DFT results

When CsPr5Ru9Ir3Si10Sb2 [Pmm2] is calculated with r2SCAN, the mean specific surface energy of the Wulff polyhedron is 0.69 J m⁻², the dominant facet family's share of the equilibrium crystal shape (ECS) area is 74 %, the flatness of the Wulff polyhedron is 5.69, the elongation of the equilibrium crystal shape is 1, the particle sphericity from the Wulff construction is 0.58 and the formation energy at a particle size of 5 nm is -0.708 eV per atom.
We ran r2SCAN on Rb2PuO4 [I4/mmm] and found that its mean specific surface energy of the Wulff polyhedron is 0.27 J m⁻², its dominant facet family's share of the equilibrium crystal shape (ECS) area is 61 %, its flatness of the Wulff polyhedron is 3.02, its elongation of the equilibrium crystal shape is 1, its particle sphericity from the Wulff construction is 0.72 and its formation energy at a particle size of 5 nm is -2.408 eV per atom.
We ran r2SCAN on potassium titanium arsenide (KTi5As6) [R-3m] and found that its mean specific surface energy of the Wulff polyhedron is 0.73 J m⁻², its dominant facet family's share of the equilibrium crystal shape (ECS) area is 48 %, its flatness of the Wulff polyhedron is 1.32, its elongation of the equilibrium crystal shape is 1, its particle sphericity from the Wulff construction is 0.86 and its formation energy at a particle size of 5 nm is -0.814 eV per atom.
We ran r2SCAN+rVV10 on CsLiZn10Al2 [I4/m] and found that its mean specific surface energy of the Wulff polyhedron is 0.86 J m⁻², its flatness of the Wulff polyhedron is 1, its elongation of the equilibrium crystal shape is 1.06, its particle sphericity from the Wulff construction is 0.96 and its formation energy at a particle size of 5 nm is 0.060 eV per atom.
We ran r2SCAN on B24Mg4NaTa9Zn2 [P6/mmm] and found that its mean specific surface energy of the Wulff polyhedron is 0.70 J m⁻², its dominant facet family's share of the equilibrium crystal shape (ECS) area is 72 %, its flatness of the Wulff polyhedron is 5.42, its elongation of the equilibrium crystal shape is 1, its particle sphericity from the Wulff construction is 0.60 and its formation energy at a particle size of 5 nm is -0.351 eV per atom.
We ran r2SCAN on zirconium oxide (Zr3O) [R-3] and found that its mean specific surface energy of the Wulff polyhedron is 1.81 J m⁻², its dominant facet family's share of the equilibrium crystal shape (ECS) area is 34 %, its flatness of the Wulff polyhedron is 1.13, its elongation of the equilibrium crystal shape is 1, its particle sphericity from the Wulff construction is 0.95 and its formation energy at a particle size of 5 nm is -1.239 eV per atom.
When actinium palladium silicide (AcPd5Si) [P4/mmm] is calculated with r2SCAN, the mean specific surface energy of the Wulff polyhedron is 1.18 J m⁻², the dominant facet family's share of the equilibrium crystal shape (ECS) area is 23 %, the flatness of the Wulff polyhedron is 1, the elongation of the equilibrium crystal shape is 1.08, the particle sphericity from the Wulff construction is 0.97 and the formation energy at a particle size of 5 nm is -0.525 eV per atom.
We ran r2SCAN on Li2NaO12Si4V [P21] and found that its mean specific surface energy of the Wulff polyhedron is 0.33 J m⁻² and its dominant facet family's share of the equilibrium crystal shape (ECS) area is 81 %.
When hafnium mercury carbide (Hf9Hg5C8) [P-3m1] is calculated with r2SCAN, the mean specific surface energy of the Wulff polyhedron is 0.94 J m⁻², the dominant facet family's share of the equilibrium crystal shape (ECS) area is 70 %, the flatness of the Wulff polyhedron is 4.39 and the elongation of the equilibrium crystal shape is 1.
We ran r2SCAN+rVV10 on HfGe2 [P6222] and found that its mean specific surface energy of the Wulff polyhedron is 1.46 J m⁻², its flatness of the Wulff polyhedron is 1, its elongation of the equilibrium crystal shape is 1.14, its particle sphericity from the Wulff construction is 0.92 and its formation energy at a particle size of 5 nm is -0.253 eV per atom.
We ran r2SCAN on As2InTe2Y3 [R-3m] and found that its mean specific surface energy of the Wulff polyhedron is 0.29 J m⁻², its dominant facet family's share of the equilibrium crystal shape (ECS) area is 62 %, its flatness of the Wulff polyhedron is 3.54, its elongation of the equilibrium crystal shape is 1, its particle sphericity from the Wulff construction is 0.68 and its formation energy at a particle size of 5 nm is -1.380 eV per atom.
When gadolinium titanate pyrochlore is calculated with r2SCAN, the mean specific surface energy of the Wulff polyhedron is 1.17 J m⁻², the flatness of the Wulff polyhedron is 1, the elongation of the equilibrium crystal shape is 1, the particle sphericity from the Wulff construction is 0.93 and the formation energy at a particle size of 5 nm is -3.477 eV per atom.
When KLuO2 [R-3m] is calculated with r2SCAN, the mean specific surface energy of the Wulff polyhedron is 0.72 J m⁻², the dominant facet family's share of the equilibrium crystal shape (ECS) area is 85 %, the flatness of the Wulff polyhedron is 1.05, the elongation of the equilibrium crystal shape is 1, the particle sphericity from the Wulff construction is 0.84 and the formation energy at a particle size of 5 nm is -2.918 eV per atom.
We ran r2SCAN on B3LiNaSi [R-3m] and found that its mean specific surface energy of the Wulff polyhedron is 0.60 J m⁻², its dominant facet family's share of the equilibrium crystal shape (ECS) area is 72 %, its flatness of the Wulff polyhedron is 4.66, its elongation of the equilibrium crystal shape is 1, its particle sphericity from the Wulff construction is 0.63 and its formation energy at a particle size of 5 nm is -0.079 eV per atom.
We ran r2SCAN+rVV10 on Ga2GeTe [I-42d] (face: (0 0 1)) and found that its mean specific surface energy of the Wulff polyhedron is 0.76 J m⁻², its dominant facet family's share of the equilibrium crystal shape (ECS) area is 37 %, its flatness of the Wulff polyhedron is 1, its elongation of the equilibrium crystal shape is 1.04, its particle sphericity from the Wulff construction is 0.96 and its formation energy at a particle size of 5 nm is -0.070 eV per atom.
When Li2ZrCl6 [P42/mnm] (face: (0 0 1)) is calculated with r2SCAN+rVV10, the mean specific surface energy of the Wulff polyhedron is 0.21 J m⁻², the flatness of the Wulff polyhedron is 1, the elongation of the equilibrium crystal shape is 1.25, the particle sphericity from the Wulff construction is 0.91, the formation energy at a particle size of 5 nm is -2.117 eV per atom and the A({001})/A_total from the Wulff construction is 9 %.
When AlReO4 [C2/m] is calculated with r2SCAN, the mean specific surface energy of the Wulff polyhedron is 1.38 J m⁻², the dominant facet family's share of the equilibrium crystal shape (ECS) area is 43 %, the flatness of the Wulff polyhedron is 1.87, the elongation of the equilibrium crystal shape is 1.22, the particle sphericity from the Wulff construction is 0.84 and the formation energy at a particle size of 5 nm is -2.256 eV per atom.
When AlFGe3HMg6O14Rb [P-1] is calculated with r2SCAN, the mean specific surface energy of the Wulff polyhedron is 0.62 J m⁻², the dominant facet family's share of the equilibrium crystal shape (ECS) area is 70 %, the flatness of the Wulff polyhedron is 4.29, the elongation of the equilibrium crystal shape is 1.05, the particle sphericity from the Wulff construction is 0.64 and the formation energy at a particle size of 5 nm is -2.481 eV per atom.
When silver telluride (Ag10Te) [P-3] is calculated with r2SCAN+rVV10, the mean specific surface energy of the Wulff polyhedron is 0.60 J m⁻², the dominant facet family's share of the equilibrium crystal shape (ECS) area is 58 %, the flatness of the Wulff polyhedron is 2.75, the elongation of the equilibrium crystal shape is 1, the particle sphericity from the Wulff construction is 0.76 and the formation energy at a particle size of 5 nm is 0.118 eV per atom.
We ran r2SCAN+rVV10 on BaLa11 [P-3m1] and found that its mean specific surface energy of the Wulff polyhedron is 0.72 J m⁻², its dominant facet family's share of the equilibrium crystal shape (ECS) area is 33 %, its flatness of the Wulff polyhedron is 1.52, its elongation of the equilibrium crystal shape is 1, its particle sphericity from the Wulff construction is 0.90 and its formation energy at a particle size of 5 nm is 0.246 eV per atom.
We ran r2SCAN on ordered Hf0.5Zr0.5Ru [Fm-3m] and found that its mean specific surface energy of the Wulff polyhedron is 2.47 J m⁻², its dominant facet family's share of the equilibrium crystal shape (ECS) area is 52 %, its flatness of the Wulff polyhedron is 1, its elongation of the equilibrium crystal shape is 1, its particle sphericity from the Wulff construction is 0.97 and its formation energy at a particle size of 5 nm is -0.463 eV per atom.
We ran r2SCAN+rVV10 on cesium scandium selenide (Cs3Sc4Se8) [R-3m] (remark: with most of the surface rearranged) and found that its mean specific surface energy of the Wulff polyhedron is 0.41 J m⁻², its flatness of the Wulff polyhedron is 1.02, its elongation of the equilibrium crystal shape is 1, its particle sphericity from the Wulff construction is 0.93 and its formation energy at a particle size of 5 nm is -1.699 eV per atom.
We ran r2SCAN on K6O12Si4Sr [C2/m] and found that its mean specific surface energy of the Wulff polyhedron is 0.41 J m⁻², its dominant facet family's share of the equilibrium crystal shape (ECS) area is 35 %, its flatness of the Wulff polyhedron is 1.06, its elongation of the equilibrium crystal shape is 2.51, its particle sphericity from the Wulff construction is 0.79 and its formation energy at a particle size of 5 nm is -2.598 eV per atom.
When Cs2AuTi9N12 [P-1] is calculated with r2SCAN, the mean specific surface energy of the Wulff polyhedron is 0.53 J m⁻², the dominant facet family's share of the equilibrium crystal shape (ECS) area is 68 %, the flatness of the Wulff polyhedron is 4.01, the elongation of the equilibrium crystal shape is 1, the particle sphericity from the Wulff construction is 0.65 and the formation energy at a particle size of 5 nm is -1.390 eV per atom.